Calculated properties

| Formula | Symmetry | measured | Functional | Result |
|---|---|---|---|---|
| Y3BiSe6 | P2_1/m | - | r²SCAN+rVV10 | volume 25.2 Å^3/atom |
| Mo6Co7 | R-3m | - | DFT (r2SCAN) | volumetric mass density 9.84 g cm⁻³; energy above the convex hull of competing phases 83 meV/atom; cohesive energy Ec 5.06 eV atom⁻¹; D(EF) 0.85 per eV per atom |
| double perovskite Sr2NiOsO6 | I4/m | - | DFT (r2SCAN) | largest atomic magnetic moment 1.71 Bohr magnetons; volume magnetization μ0M 0.39 T; abs(P(EF)) 100 % |
| potassium tetraoxoruthenate(VII) | I4_1/a | density 3.32 g/cm³ | r²SCAN+rVV10 | volumetric mass density 3.49 g cm⁻³; energy above the convex hull of competing phases -9 meV/atom; cohesive energy Ec 4.41 eV atom⁻¹ |
| rhombohedral lanthanum iron oxide | R-3c | LaFeO3 (orthorhombic perovskite, Pnma): saturation moment per atom 0.0088 μB (single crystal, in a saturating field, weak ferromagnetic moment of canted antiferromagnet) | DFT (r2SCAN) | net spin moment 0.00 μ_B/atom |
| sulfur tetrabromide | P2_13 | - | r²SCAN+rVV10 | volumetric mass density 3.58 g cm⁻³; cohesive energy Ec 1.80 eV atom⁻¹ |
| Rb3NiO4 | I-42m | - | DFT (r2SCAN) | heat of formation -1.09 eV atom⁻¹ |
| Ba2Ga3SiH3 | P3m1 | - | hybrid DFT (HSE06) | theoretical band gap Eg 0.00 eV |
| ordered LiGa0.5Al0.5Se2 | I-4 | - | hybrid DFT (HSE06) | volume 23.4 Å^3/atom |
| YbCrO3 | Pnma | - | DFT (r2SCAN) | max. AM spin splitting 0.09 eV; mean altermagnetic band splitting 0.010 eV; stabilization energy of the best altermagnetic state over the best non-altermagnetic state 4.2 meV per magnetic atom |
| Rb2ZnPdF6 | Fm-3m | - | DFT (r2SCAN) | volumetric mass density 5.08 g cm⁻³; energy above the convex hull of competing phases 13 meV/atom; cohesive energy Ec 3.70 eV atom⁻¹ |
| ordered K0.5Na0.5BeH3 | I4/mmm | - | DFT (r2SCAN) | volume 12.0 Å^3/atom |
| RaS·2H2O | P4mm | - | r²SCAN+rVV10 | volume 13.1 Å^3/atom |
| Ca2Ni2GaSi3 | Amm2 | - | DFT (r2SCAN) | volume 17.3 Å^3/atom |
| YReSi | Pnma | - | DFT (r2SCAN) | volumetric mass density 9.05 g cm⁻³; energy above the convex hull of competing phases 86 meV/atom; cohesive energy Ec 6.00 eV atom⁻¹; D(EF) 0.25 per eV per atom |
| CsK2AuO2 | Pnnm | - | DFT (r2SCAN) | volumetric mass density 4.96 g cm⁻³; energy above the convex hull of competing phases 11 meV/atom; cohesive energy Ec 3.07 eV atom⁻¹ |